| Formula | Symmetry | Theory | E_f [eV/atom] |
|---|---|---|---|
| GaRhTh | #189 | DFT-r2SCAN | -0.95 |
| Y5Hf3N8 | R-3m | DFT-r2SCAN | -1.97 |
| HfZr5C6 | C2/m | DFT-r2SCAN | -1.01 |
| CdPt4Pd4 | #139 | DFT-r2SCAN | -0.15 |
| Zr15WO32 | P1 | DFT-r2SCAN | -3.62 |
| La3SbN2 | #59 | DFT-r2SCAN | -1.56 |
| ordered Mg0.8Zn0.2O | #12 | HSE06+D3 | -2.66 |
| WCa35N12Te18 | #1 | r2SCAN+rVV10 | -1.50 |